DFT results

At the ωB97X-D3(BJ) level, gaseous SiCl3(dmp)⁻ (doublet, anion of: trichloro(3-dimethylaminopropyl)silane) shows a C–Si–N valence angle of 78 degrees, a smallest chlorine–silicon–chlorine angle of 95 degrees, a maximum Cl–Si–Cl valence angle of 163 degrees, a smallest ∠(Cl–Si–N) of 83 degrees and a largest Cl–Si–N bond angle of 177 degrees.